Relaxed structures from a DFT study of these cases:
- an O vacancy with added F near the interface of amorphous HfO2 on amorphous Al2O3
- an O vacancy near the interface of amorphous HfO2 on amorphous Al2O3

They can include metastable forms and reference structures, such as a clean host or a free molecule. Learned potentials proposed many of the starting structures, and made any amorphous part.

A periodic cell (Al52FHf40O158, charge +2, net moment 1 μB), relaxed in r2SCAN:
251
Lattice="11 0 0 0 11 0 0 0 23.3476" pbc="T T T"
O 0.719 4.485 0.121
Hf 0.035 6.525 0.208
Hf 1.188 9.474 0.314
Hf 4.672 2.311 0.437
O 2.41 0.147 0.5
O 9.642 3.05 0.501
O 3.743 5.417 0.504
O 7.077 7.241 0.663
Hf 8.139 1.803 0.804
Hf 4.519 9.955 0.889
Hf 8.057 8.925 1.081
O 1.711 7.568 1.166
O 10.023 8.171 1.156
O 4.407 7.8 1.284
O 8.556 10.949 1.512
O 7.471 4.978 1.599
O 0.953 1.878 1.656
Hf 5.344 5.821 1.799
O 6.292 9.796 1.789
O 4.391 1.183 2.019
O 5.054 3.764 1.981
O 10.181 5.6 2.033
Hf 0.021 3.694 2.082
O 0.901 9.778 2.362
O 7.037 1.734 2.635
O 3.446 9.924 2.554
Hf 2.334 0.686 2.725
O 1.66 4.335 2.891
Hf 2.894 8 3.009
Hf 10.697 8.225 3.116
O 8.419 8.979 3.175
Hf 8.458 5.217 3.305
O 3.871 6.262 3.251
Hf 7.311 10.847 3.371
O 9.506 3.427 3.514
Hf 5.247 2.593 3.639
O 6.539 6.397 3.568
O 1.214 7.063 3.712
O 3.435 1.823 4.121
O 9.419 6.926 4.172
O 1.242 0.786 4.416
O 7.039 3.912 4.354
Hf 2.518 5.113 4.412
O 8.932 0.444 4.465
O 4.424 4.224 4.642
Hf 7.516 7.891 4.672
O 6.255 9.57 4.688
O 3.186 8.668 4.852
Hf 8.385 2.403 5.023
O 10.771 9.053 4.972
O 6.44 1.458 5.123
Hf 10.754 0.031 5.457
O 1.795 3.513 5.487
Hf 5.883 5.341 5.535
O 7.804 6.021 5.729
Hf 4.558 9.361 5.996
O 4.143 0.277 6.083
Hf 2.595 1.662 6.059
O 10.226 1.957 6.111
O 1.555 6.104 6.07
Hf 10.663 7.191 6.108
O 5.547 7.433 6.092
O 10.22 5.144 6.171
O 4.32 6.61 6.229
O 8.432 8.63 6.224
O 1.428 0.032 6.825
O 8.149 3.203 6.839
O 4.357 2.744 6.949
Hf 0.811 4.23 7.113
Hf 5.653 1.229 7.212
F 3.256 4.874 7.311
O 0.988 8.214 7.35
O 9.944 10.561 7.416
O 7.76 0.842 7.523
O 6.263 4.979 7.492
Hf 8.516 5.109 7.469
Hf 7.944 9.85 7.639
Hf 2.628 6.97 7.716
O 5.889 10.112 7.669
O 1.63 2.459 7.831
O 9.595 7.004 7.824
O 3.658 8.766 7.85
Hf 9.49 1.798 8.046
O 10.121 3.798 8.369
Hf 0.725 9.967 8.372
Hf 4.792 4.069 8.586
O 1.266 5.596 8.559
O 3.899 0.801 8.701
O 5.971 2.412 8.901
O 3.987 6.097 9.335
O 0.029 0.826 9.361
O 8.483 9.267 9.423
Hf 4.318 9.935 9.439
O 8.437 5.488 9.51
Hf 2.228 1.693 9.644
O 3.127 3.623 9.734
O 2.16 10.388 9.809
Hf 9.468 7.321 9.862
O 2.025 7.501 9.932
O 8.894 2.188 9.97
O 5.863 8.464 10.018
O 0.075 8.647 9.96
Hf 2.052 5.288 10.37
O 5.885 10.961 10.44
O 0.772 3.731 10.537
Hf 9.595 4.037 10.516
Hf 5.611 1.929 10.846
O 5.594 4.057 10.768
Hf 4.701 7.112 10.943
O 10.612 6.032 10.995
Hf 7.302 9.622 11.091
O 3.728 1.558 11.241
O 3.676 8.871 11.2
Hf 10.191 0.874 11.291
O 8.442 7.865 11.506
Hf 1.548 8.993 11.473
O 1.298 1.444 11.6
O 8.257 0.309 11.77
O 8.275 4.413 12.036
O 3.186 6.07 11.959
O 10.177 2.711 12.133
Al 6.545 4.697 12.076
O 6.247 6.465 12.056
O 10.961 10.144 12.112
Al 0.889 3.165 12.236
Al 2.765 1.23 12.731
O 6.471 2.126 12.675
Al 10.772 6.282 12.769
O 1.109 7.49 12.854
O 0.732 4.802 13.044
Al 7.563 7.322 13.002
O 6.878 9.082 13.003
O 2.142 10.443 13.189
Al 8.126 1.351 13.334
O 2.268 2.913 13.363
O 4.266 0.638 13.617
O 9.111 6.304 13.553
Al 2.748 6.634 13.631
O 9.821 0.742 13.69
O 6.6 4.574 13.865
Al 0.324 10.691 13.892
Al 8.389 4.54 13.999
O 3.563 8.211 13.974
Al 5.626 1.568 14.172
O 8.631 2.808 14.31
Al 3.606 10.024 14.263
O 4.386 5.87 14.431
O 7.012 0.488 14.504
Al 1.549 4.105 14.673
O 6.778 7.289 14.741
Al 6.843 9.724 14.667
O 0.878 1.208 14.873
Al 10.225 2.124 14.919
Al 4.915 7.531 15.006
Al 5.385 4.612 15.124
O 1.966 5.853 15.068
O 10.828 9.637 15.212
O 10.838 3.836 15.291
O 5.188 9.497 15.285
O 5.211 2.797 15.389
O 8.227 9.185 15.623
O 8.428 5.198 15.798
O 3.086 10.83 15.763
Al 8.203 7.314 15.917
Al 2.197 1.356 16.038
O 2.404 3.208 15.986
O 9.977 7.077 16.205
O 9.666 1.216 16.335
Al 10.249 5.189 16.426
Al 9.325 10.416 16.366
Al 0.057 8.448 16.499
O 4.3 7.322 16.66
Al 2.295 6.265 16.812
O 5.847 4.892 16.871
Al 4.335 10.315 17.006
O 1.624 7.92 17.146
Al 5.512 2.391 17.161
Al 7.633 4.66 17.326
O 0.739 5.491 17.334
O 5.326 0.714 17.365
O 7.251 2.85 17.353
O 7.344 7.174 17.491
Al 8.518 1.657 17.568
O 10.347 9.681 17.634
O 8.018 10.978 17.615
O 2.503 1.555 17.742
Al 2.543 3.396 17.779
Al 5.596 7.619 17.808
O 9.596 4.383 17.935
O 3.198 5.179 17.914
O 5.498 9.332 18.017
O 2.945 10.076 18.189
O 4.416 3.164 18.416
Al 4.915 4.978 18.455
Al 2.106 8.662 18.679
Al 6.831 10.279 18.679
O 1.171 3.531 18.943
Al 0.164 5.026 19.007
O 9.116 2.063 19.146
O 7.609 5.125 19.067
Al 2.683 0.507 19.242
O 5.325 6.584 19.178
Al 10.687 10.373 19.232
Al 7.976 6.987 19.278
O 0.852 0.631 19.534
O 9.691 6.925 19.514
O 7.582 8.874 19.516
Al 8.813 3.85 19.59
O 0.683 8.996 19.688
O 1.097 6.258 19.941
O 3.06 7.909 19.921
O 6.69 0.437 20.102
Al 0.997 2.294 20.188
O 2.751 1.981 20.294
O 5.362 4.436 20.277
Al 3.979 3.207 20.375
Al 10.99 7.561 20.443
O 9.441 10.78 20.387
Al 8.257 1.281 20.539
O 10.268 4.245 20.535
O 3.789 10.637 20.529
Al 2.673 6.297 20.748
O 7.862 3.059 20.908
Al 5.708 6.092 20.988
O 7.25 6.981 21.031
O 2.972 4.524 21.101
Al 3.969 8.883 21.124
Al 7.216 8.726 21.224
Al 5.273 0.33 21.259
O 5.066 2.255 21.426
O 5.635 9.375 21.624
Al 6.382 3.5 21.654
O 4.302 6.96 21.707
O 0.447 2.388 21.893
Al 9.531 10.608 22.125
O 0.063 8.081 22.169
O 8.447 0.979 22.322
Al 10.343 3.848 22.321
O 6.351 5.105 22.445
O 1.916 6.325 22.408
O 8.382 9.287 22.443
O 9.414 5.525 22.728
O 3.079 8.94 22.755
Al 2.481 4.542 22.871
O 0.056 10.932 22.9
O 5.172 0.429 23.042
O 2.796 2.786 23.222
Al 1.331 1.525 23.253
O 6.612 2.739 23.322
Al 7.754 5.738 23.323
Al 3.292 7.125 23.332

A periodic cell (Al52FHf40O158, charge +2, net moment 1 μB), relaxed in r2SCAN:
251
Lattice="11 0 0 0 11 0 0 0 23.3476" pbc="T T T"
O 0.744 4.488 0.138
Hf 0.021 6.511 0.215
Hf 1.185 9.457 0.267
Hf 4.69 2.292 0.449
O 2.43 0.118 0.549
O 9.671 3.054 0.509
O 3.763 5.425 0.502
O 7.096 7.246 0.65
Hf 8.153 1.832 0.809
Hf 4.517 9.998 0.96
O 1.754 7.535 1.109
Hf 8.055 8.932 1.089
O 10.048 8.2 1.156
O 4.395 7.813 1.265
O 8.578 10.977 1.509
O 7.475 4.963 1.567
O 0.994 1.889 1.691
Hf 5.373 5.804 1.805
O 6.303 9.811 1.811
O 4.379 1.117 2.007
O 5.054 3.757 1.988
O 10.178 5.605 2.005
Hf 0.032 3.711 2.11
O 0.972 9.743 2.33
O 7.034 1.767 2.639
O 3.503 9.859 2.737
Hf 2.367 0.678 2.763
Hf 2.825 7.94 2.822
O 1.63 4.379 2.983
Hf 10.641 8.323 3.151
O 8.437 9.02 3.176
Hf 8.44 5.257 3.293
O 3.867 6.295 3.275
Hf 7.379 10.898 3.369
O 9.513 3.46 3.516
O 6.601 6.441 3.489
Hf 5.277 2.66 3.7
O 1.182 7.142 3.67
O 3.482 1.833 4.145
O 9.421 6.942 4.178
O 1.263 0.849 4.442
O 7.057 3.993 4.371
O 8.949 0.554 4.505
Hf 2.513 5.166 4.489
O 4.458 4.289 4.65
Hf 7.453 7.927 4.727
O 6.35 9.749 4.755
O 3.242 8.196 5.009
O 10.765 9.154 4.97
Hf 8.382 2.507 5.067
O 6.449 1.588 5.186
O 2.657 9.392 5.247
Hf 10.765 0.116 5.49
O 1.902 3.538 5.552
Hf 5.81 5.514 5.61
O 7.774 6.05 5.764
O 5.697 7.541 5.809
O 4.217 0.317 6.109
Hf 2.635 1.653 6.111
O 10.082 5.101 6.138
O 1.383 6.102 6.057
Hf 10.506 7.178 6.092
Hf 4.714 9.352 6.112
O 10.273 2.087 6.184
O 8.573 8.589 6.222
F 3.834 5.894 6.586
O 1.413 0.046 6.843
O 8.09 3.185 6.924
O 4.37 2.871 7.05
Hf 0.655 4.128 7.023
Hf 5.662 1.295 7.234
O 0.884 8.252 7.341
O 9.898 10.639 7.41
O 6.263 5.039 7.525
Hf 8.44 5.111 7.519
O 7.72 0.825 7.56
Hf 7.956 9.836 7.592
O 5.895 10.08 7.654
O 1.623 2.435 7.833
Hf 2.43 7.042 7.807
O 3.708 8.69 7.847
O 9.604 6.924 7.873
Hf 9.42 1.814 8.104
O 10.071 3.821 8.423
O 1.568 5.275 8.393
Hf 0.626 10.001 8.419
O 3.896 0.782 8.671
Hf 4.922 4.055 8.718
O 6.035 2.375 8.979
O 10.994 0.84 9.379
O 4.137 5.935 9.353
O 8.391 9.232 9.376
Hf 4.287 9.919 9.467
Hf 2.24 1.68 9.634
O 8.374 5.485 9.557
O 3.2 3.531 9.713
O 2.068 7.298 9.843
O 2.137 10.358 9.766
Hf 9.439 7.335 9.888
O 10.963 8.739 9.94
O 8.869 2.193 10.014
O 5.817 8.46 10.029
Hf 2.172 5.238 10.329
O 5.863 10.935 10.426
Hf 9.592 4.056 10.548
O 0.797 3.772 10.553
O 5.622 3.991 10.832
Hf 5.632 1.877 10.92
Hf 4.643 7.105 10.924
O 10.549 6.046 11.011
Hf 7.273 9.609 11.094
O 3.738 1.492 11.244
O 3.619 8.881 11.197
Hf 10.193 0.859 11.326
Hf 1.5 8.903 11.385
O 8.409 7.877 11.519
O 1.304 1.444 11.588
O 8.242 0.289 11.779
O 3.208 5.996 11.986
O 10.19 2.709 12.137
O 8.272 4.414 12.074
Al 6.543 4.714 12.11
O 6.207 6.469 12.056
O 10.985 10.124 12.119
Al 0.9 3.17 12.235
Al 2.761 1.2 12.734
O 6.484 2.088 12.733
Al 10.761 6.266 12.782
O 1.116 7.458 12.83
Al 7.532 7.321 13.009
O 6.843 9.081 13.01
O 0.695 4.783 13.082
O 2.144 10.435 13.205
Al 8.128 1.321 13.367
O 2.274 2.903 13.362
O 4.277 0.617 13.626
O 9.094 6.317 13.572
Al 2.752 6.608 13.632
O 9.835 0.726 13.682
O 6.598 4.562 13.892
Al 0.35 10.663 13.891
Al 8.39 4.524 14.016
O 3.566 8.185 13.98
Al 5.631 1.527 14.218
O 8.642 2.789 14.324
Al 3.599 10.004 14.262
O 7.026 0.455 14.548
O 4.386 5.842 14.458
Al 1.545 4.092 14.68
Al 6.839 9.689 14.687
O 6.769 7.287 14.75
O 0.886 1.193 14.879
Al 10.239 2.107 14.925
Al 4.907 7.507 15.016
Al 5.38 4.583 15.147
O 1.966 5.842 15.073
O 10.835 9.621 15.217
O 10.845 3.811 15.322
O 5.182 9.477 15.309
O 5.219 2.766 15.424
O 8.238 9.16 15.629
O 8.437 5.184 15.811
O 3.101 10.824 15.769
Al 8.216 7.289 15.911
Al 2.207 1.346 16.039
O 2.417 3.198 15.988
O 9.99 7.058 16.215
O 9.676 1.196 16.337
Al 10.264 5.175 16.437
Al 9.331 10.397 16.369
Al 0.065 8.433 16.504
O 4.291 7.298 16.673
Al 2.316 6.255 16.814
O 5.855 4.879 16.885
Al 4.343 10.294 17.01
Al 5.528 2.362 17.191
O 1.631 7.907 17.15
Al 7.639 4.655 17.339
O 0.76 5.474 17.338
O 5.351 0.681 17.406
O 7.264 2.839 17.372
O 7.353 7.154 17.489
Al 8.535 1.645 17.573
O 10.355 9.666 17.642
O 8.029 10.967 17.619
O 2.515 1.545 17.744
Al 2.55 3.384 17.78
Al 5.603 7.596 17.806
O 3.208 5.162 17.927
O 9.614 4.38 17.952
O 5.499 9.305 18.025
O 2.95 10.066 18.192
O 4.426 3.144 18.427
Al 4.923 4.959 18.463
Al 2.113 8.652 18.679
Al 6.822 10.281 18.671
O 1.185 3.515 18.951
Al 0.181 5.007 19.005
O 7.625 5.122 19.08
Al 2.691 0.498 19.243
O 9.134 2.054 19.151
O 5.337 6.567 19.18
Al 10.693 10.364 19.237
Al 7.989 6.99 19.276
O 0.859 0.623 19.541
O 9.699 6.928 19.525
O 7.595 8.875 19.507
Al 8.828 3.843 19.598
O 0.697 8.991 19.697
O 1.104 6.248 19.931
O 3.071 7.898 19.917
O 6.702 0.435 20.106
Al 1.008 2.283 20.201
O 2.76 1.967 20.302
O 5.374 4.42 20.277
Al 3.99 3.188 20.377
Al 0.005 7.554 20.444
O 9.453 10.776 20.401
Al 8.266 1.278 20.54
O 10.288 4.224 20.546
O 3.799 10.634 20.526
Al 2.684 6.28 20.726
O 7.866 3.053 20.905
Al 5.731 6.084 20.974
O 7.268 6.984 21.034
O 2.988 4.51 21.099
Al 3.984 8.885 21.112
Al 7.236 8.731 21.217
Al 5.287 0.313 21.264
O 5.072 2.242 21.442
O 5.652 9.374 21.597
Al 6.386 3.492 21.651
O 4.326 6.955 21.692
O 0.482 2.384 21.915
Al 9.539 10.623 22.14
O 0.08 8.083 22.173
O 8.465 0.999 22.329
Al 10.374 3.836 22.329
O 6.361 5.102 22.433
O 1.931 6.314 22.384
O 8.389 9.302 22.453
O 9.429 5.524 22.713
O 3.087 8.948 22.739
Al 2.5 4.542 22.869
O 0.076 10.947 22.907
O 5.184 0.407 23.051
O 2.82 2.781 23.238
Al 1.36 1.525 23.287
O 6.616 2.739 23.323
Al 7.762 5.741 23.301
Al 3.329 7.12 23.274

A periodic cell (Al52FHf40O158, charge +1), relaxed in r2SCAN:
251
Lattice="11 0 0 0 11 0 0 0 23.3476" pbc="T T T"
O 0.708 4.51 0.131
Hf 0.028 6.537 0.229
Hf 1.13 9.46 0.318
Hf 4.632 2.215 0.438
O 2.318 0.14 0.523
O 9.585 3.101 0.51
O 3.869 5.382 0.527
O 6.959 7.202 0.514
Hf 8.099 1.813 0.797
Hf 7.954 8.841 1.027
O 9.866 8.102 1.058
Hf 4.415 10 1.066
O 8.492 10.921 1.362
O 1.367 7.638 1.479
O 4.321 7.755 1.47
O 0.81 1.914 1.614
O 7.448 4.968 1.583
O 6.238 9.752 1.746
Hf 5.401 5.744 1.926
O 4.39 1 1.996
O 4.997 3.631 2.02
Hf 10.956 3.758 2.105
O 10.198 5.73 2.104
O 0.559 9.936 2.242
O 6.975 1.669 2.604
Hf 1.98 0.576 2.704
O 3.158 9.821 2.665
O 1.638 4.309 2.903
Hf 10.688 8.133 2.968
O 8.47 8.976 3.082
O 6.7 6.718 3.333
Hf 2.969 7.868 3.254
Hf 7.408 10.776 3.27
Hf 8.356 5.364 3.351
O 3.932 6.095 3.368
O 9.489 3.548 3.532
Hf 5.128 2.368 3.599
O 3.2 1.671 3.983
O 1.241 7.015 3.974
O 6.992 3.982 4.163
O 8.951 0.651 4.267
O 9.432 6.996 4.31
O 0.919 0.725 4.387
Hf 2.604 4.904 4.456
O 6.126 9.74 4.479
O 4.414 3.953 4.703
Hf 7.505 7.976 4.83
O 0.001 8.992 4.852
Hf 8.354 2.491 4.951
O 3.571 8.368 5.07
O 6.385 1.671 5.209
O 1.716 3.366 5.483
Hf 10.395 10.793 5.495
O 7.549 6.039 5.671
O 8.633 9.481 5.695
Hf 2.308 1.429 5.859
Hf 5.993 4.639 5.925
Hf 10.983 7.118 5.897
O 4.16 0.551 6.142
O 1.714 5.859 6.133
Hf 4.803 9.523 6.079
O 10.039 2.001 6.204
O 10.24 5.178 6.153
F 4.243 5.955 6.538
O 7.745 3.534 6.602
O 6.494 8.375 6.58
O 1.231 10.932 6.672
O 4.865 3.329 7.149
Hf 0.708 4.066 7.094
Hf 5.714 1.454 7.345
O 1.115 8.076 7.357
O 7.779 0.836 7.512
Hf 8.561 5.302 7.461
Hf 7.804 9.756 7.503
O 9.492 7.237 7.588
O 3.215 9.652 7.627
O 9.948 10.499 7.557
O 1.674 2.35 7.788
Hf 2.666 6.825 7.788
O 6.485 5.301 7.896
O 5.792 10.405 7.853
O 4.006 8.464 8.041
Hf 9.565 1.603 8.155
O 10.013 3.738 8.314
Hf 0.86 9.933 8.371
O 1.491 5.326 8.49
O 4.031 1.078 8.856
Hf 5.147 4.245 8.954
O 6.219 2.449 9.122
O 4.133 6.046 9.315
O 8.386 9.236 9.342
O 0.084 0.797 9.395
O 8.628 5.595 9.485
Hf 4.346 10.1 9.502
Hf 2.282 1.832 9.705
O 3.238 3.686 9.733
Hf 9.521 7.461 9.763
O 2.227 7.365 9.947
O 0.076 8.767 9.892
O 2.209 10.477 9.851
O 8.991 2.176 10.018
O 5.837 8.549 10.07
Hf 2.108 5.32 10.443
O 0.832 3.695 10.517
Hf 9.638 4.066 10.502
O 5.845 10.972 10.638
O 10.711 6.072 10.931
Hf 4.579 7.248 10.921
Hf 5.599 1.917 10.972
O 5.604 4.059 10.972
Hf 7.337 9.629 11.068
Hf 10.236 0.887 11.338
O 3.671 9.02 11.29
O 3.701 1.628 11.353
Hf 1.564 8.969 11.407
O 8.518 7.883 11.464
O 1.295 1.459 11.666
O 8.288 0.32 11.773
O 8.286 4.471 12.007
O 3.272 6.011 12.027
O 6.217 6.57 12.038
Al 6.569 4.834 12.149
O 10.991 10.122 12.127
O 10.196 2.766 12.162
Al 0.906 3.184 12.254
Al 10.803 6.313 12.712
Al 2.747 1.231 12.808
O 6.499 2.092 12.762
O 1.16 7.495 12.839
O 0.775 4.841 13.016
Al 7.602 7.364 12.962
O 6.978 9.107 13.006
O 2.147 10.447 13.233
Al 8.138 1.334 13.354
O 2.267 2.939 13.407
O 9.147 6.328 13.534
Al 2.767 6.623 13.65
O 4.268 0.642 13.685
O 9.854 0.75 13.683
O 6.648 4.62 13.9
Al 0.354 10.671 13.89
Al 8.439 4.55 13.995
O 3.576 8.196 14
Al 5.653 1.528 14.241
O 8.653 2.813 14.315
Al 3.607 10.011 14.28
O 4.403 5.857 14.474
O 7.056 0.462 14.558
Al 1.57 4.112 14.689
O 6.798 7.32 14.731
Al 6.872 9.693 14.68
O 0.899 1.207 14.878
Al 10.252 2.131 14.908
Al 4.933 7.525 15.015
Al 5.41 4.605 15.141
O 1.97 5.857 15.095
O 10.841 9.645 15.229
O 10.852 3.859 15.285
O 5.206 9.492 15.289
O 5.239 2.802 15.408
O 8.252 9.174 15.653
O 8.446 5.215 15.795
O 3.075 10.797 15.797
Al 8.225 7.306 15.903
O 2.401 3.2 16.013
Al 2.2 1.339 16.059
O 9.997 7.083 16.211
O 9.689 1.226 16.327
Al 10.26 5.199 16.438
Al 9.342 10.424 16.363
Al 0.068 8.457 16.517
O 4.313 7.332 16.673
Al 2.287 6.269 16.835
O 5.851 4.89 16.887
Al 4.342 10.301 17.021
Al 5.514 2.394 17.18
O 1.635 7.929 17.18
O 5.32 0.714 17.338
Al 7.64 4.674 17.328
O 7.257 2.856 17.375
O 0.724 5.523 17.382
O 7.363 7.144 17.48
Al 8.54 1.673 17.557
O 10.349 9.688 17.645
O 8.03 10.998 17.602
O 2.458 1.543 17.768
Al 2.519 3.388 17.801
Al 5.617 7.608 17.808
O 9.574 4.377 17.925
O 3.179 5.177 17.929
O 5.524 9.325 18.022
O 2.967 10.072 18.232
O 4.385 3.149 18.403
Al 4.888 4.966 18.453
Al 2.116 8.665 18.716
Al 6.865 10.267 18.665
O 1.136 3.557 18.959
O 9.155 2.047 19.139
Al 0.125 5.068 19.053
O 7.605 5.126 19.076
O 5.31 6.575 19.169
Al 8.027 6.973 19.25
Al 2.646 0.51 19.272
Al 10.662 10.368 19.251
O 9.755 6.856 19.478
O 7.669 8.867 19.459
O 0.82 0.628 19.558
Al 8.789 3.827 19.577
O 0.667 8.987 19.691
O 3.023 7.907 20.001
O 6.674 0.428 20.074
O 1.094 6.219 20.078
Al 0.937 2.306 20.187
O 2.696 2.006 20.302
O 5.303 4.42 20.254
Al 3.926 3.216 20.412
O 9.413 10.77 20.401
Al 8.243 1.267 20.509
O 10.217 4.237 20.547
Al 10.997 7.558 20.463
O 3.703 10.646 20.585
O 7.787 3.015 20.826
Al 5.76 6.067 20.936
Al 2.676 6.305 20.856
O 7.281 6.986 20.963
Al 5.249 0.287 21.244
O 2.955 4.536 21.199
Al 7.229 8.723 21.155
Al 3.952 8.903 21.165
O 5.017 2.22 21.425
O 5.644 9.375 21.46
Al 6.345 3.449 21.629
O 4.375 6.95 21.713
O 0.406 2.408 21.897
O 0.107 8.081 22.176
Al 9.472 10.625 22.155
O 8.431 1.028 22.295
Al 10.322 3.87 22.337
O 6.42 5.057 22.338
O 8.342 9.284 22.403
O 2.017 6.399 22.589
O 9.409 5.531 22.742
O 0.04 10.923 22.846
O 3.138 8.899 22.867
O 5.069 0.33 23.023
Al 2.506 4.546 22.974
Al 1.262 1.525 23.244
O 6.55 2.701 23.305
O 2.763 2.77 23.274
Al 7.732 5.71 23.303
Al 3.53 7.094 23.336
